Calculated properties

Formula  Space group  Method  Result
Mg₃MnRh₄  Pmmm  r²SCAN  states at the Fermi level 0.50 per eV per atom
barium carbonate (BaCO₃)  C2/m  r²SCAN  nearest neighbours (C–O) 1.28 Å; nearest neighbours (Ba–O) 2.64 Å